Simulation summary

According to HSE06 on r2SCAN geometries, a recoil event initiated on the aluminum sublattice of aluminum arsenide (AlAs) (F-43m, cubic) (E_recoil = 17.2 eV, single run, T = 0 K, N = 144 atoms, CN = 4 (As), PKA direction [1 1 0.17], 28° off the PKA→As bond vector, impact parameter b = 0.5 Å to Al 4.0 Å ahead) (remark: not checked against measurements) has an excess energy of the relaxed damaged cell over the undamaged cell of 5.48 eV.
At the r2SCAN ΔSCF on r2SCAN+rVV10 geometries level, an N atom (in C11H24N3Zr; bonded to 2 C and Zr; one of 2 alike) of reacted ZrCp(NMe2)3 (turned into C11H24N3Zr (with H from the slab, on O)) on Si₀.₅Ge₀.₅(100) with all dimers as OH–Si–Ge–H, alternating in orientation along the row (surface concentration Γ = 0.82 nm⁻²) (remark: its lab check passed, but had no case like this; one random arrangement of the alloy; other products may be lower) shows a BE(N 1s) relative to E_vac of the surface prior to adsorption (single-line experimental calibration) of 401.75 eV.
According to PBEsol + harmonic transition-state theory on rescaled RPBE geometries and vibrations, B migration by the interstitial mechanism in Fe (Im-3m) (ferromagnetic) (remark: the same calculation in RPBE missed its lab check on diffusivities; most of the impurity would be trapped at vacancies, so a measured diffusivity would be lower) has a log₁₀ D (D in m²/s) at 100 °C of -14.9, a log₁₀ D (D in m²/s) at 400 °C of -11.3, a log₁₀ D (D in m²/s) at 800 °C of -9.6, a diffusion Ea (local Arrhenius slope, 400 °C) of 0.61 eV and a log10 of the diffusion pre-exponential factor D0 (m²/s) at 400 °C of -6.7.
At the rev-vdW-DF2 level, NH3 adsorbed on Mo(110) precovered with 2.3 (EtCp) per nm² (1.75 nm² cell) (remark: this method missed its lab check on clean surfaces) shows an energy of adsorption (negative = exothermic) of -0.52 eV.
According to PBEsol at r2SCAN's lattice, an O_P-Hᵢ pair in gallium(III) phosphide (GaP) (charge 0, C3v symmetry, local vibrational mode: the highest of 4, mainly a stretch of Ga-H) (remark: the cell may be too small) has a harmonic wavenumber for a supercell of 64 lattice sites with single-k-point sampling of 1969 cm⁻¹.
According to TASK, interstitial H near the interface of Al2O3 on 4H-SiC(0001) (2.5 Å into the 4H-SiC from interface 2, the C face, (000-1), of 4H-SiC against Al2O3, bonded to 1 C + 1 Si at charge +1, bonded to 1 C at charge -1) (remark: one site in one model; shallow levels aren't counted) has a stable charge state at the VBM of 4H-SiC of 1 e and a stable defect charge in the n-type limit (EF = E_CBM) of 4H-SiC of -1 e.
According to PBEsol on HSE06 geometries, a S_O-Cuᵢ pair in m-hafnium dioxide (charge +2, spin 1/2, on the O site with 3 Hf at a mean 2.08 Å, about C1 symmetry, nucleus: S with 1 Cu at 2.25 Å and 3 Hf at 2.40 to 2.49 Å, part of the defect, 2.25 Å from the atom with the most spin) (remark: the isotropic part lacks core polarization) has an isotropic hyperfine parameter a for ³³S of 5.62 MHz and an anisotropic ³³S hyperfine parameter b (A∥ = a + 2b) of 18.6 MHz.
According to dielectric-dependent range-separated hybrid r2SCAN, Ti on W's site in free-standing monolayer WS2 (2H) under 2% biaxial tension (remark: a charge is only barely stable; such values missed their lab check) has an ε(0/+1) − Ev of 0.05 eV, a donor ionization energy (0/+1) of 2.37 eV and an ε(+1/0) vs. vacuum of -6.27 eV.
At the HSE06-D3(BJ)//r2SCAN+rVV10 level, the ligand transfer O* + POCl3 → O-POCl2* + Cl*, which hands Cl to a top Mg atom (originally bonded to 5 O) on clean MgO(100) surface (in-plane supercell area: 1.41 nm2) (remark: not checked against measurements; a lower path may exist) shows an activation energy from the initial state of 0.32 eV, a TS energy relative to separated reactants of -0.61 eV, a barrier height for the reverse reaction of 1.49 eV and an overall barrier (largest rise from any state to a later one) of 0.32 eV.
At the B3LYP-D4/C-PCM level, the intermediate in the aqueous cleavage of the Si-N bond of Si(OPO(OH)2)(OH)2-NHSiH3 (a cluster model of nitride in phosphoric acid) by OH⁻ with N(CH3)4⁺ (3 further explicit waters, etchant at 1 mol/L, its parts already together, associative path; at this point: adduct) shows a Si(central)–N(leaving) bond length of 2.015 Å.
At the LDA on r2SCAN+rVV10 geometries level, an unsupported 6-cation-layer ZrO₂ (101) slab cleaved from the tetragonal P42/nmc phase (indexed on a 3.6 × 3.6 × 5.2 Å cell, bare, doped with 1 N for O and 1 F for O per 45 Å² cell, dopants in the second cation layer) (remark: not checked against measurements) shows a N doping energy relative to HF and NH₃ as reactants and H₂O as product of 1.801 eV per N and a vacuum-level offset of the doped film minus that of the undoped film (dopant-side face relative to the opposite face) of -0.53 eV.
According to r2SCAN meta-GGA, Nᵢ in RuTi (Pm-3m, cubic) (NH₃/H₂ atmosphere at 1 bar per gas, in the absence of compound formation) (remark: not checked against measurements; beyond the dilute limit, so only a formal value) has a log10 of the equilibrium concentration of dissolved N in atoms per host atom at 800 °C of -0.5.